Computed values

crystal, space group, system, functional, result
CuSnO₂, Cm, -, r2SCAN+rVV10, total density of states (TDOS) at EF 0.259 states/eV per atom
AlB₂, P6/mmm, at the lattice parameters of MgB₂, LDA, total density of states (TDOS) at EF 0.141 states/eV per atom
Pt₂GeSi, Pmn2₁, "+2% (010) biaxial strain, out-of-plane dimension fixed", PW91, total density of states (TDOS) at EF 0.246 states/eV per atom
NbSiC₂, P6₃mc, -, r²SCAN, total density of states (TDOS) at EF 0.393 states/eV per atom; Voigt–Reuss–Hill shear modulus 102.1 GPa; Young's modulus (Voigt–Reuss–Hill average) 261.9 GPa; second-order elastic constant C11 383.4 GPa; second-order elastic constant C12 116.1 GPa; second-order elastic constant C13 118.3 GPa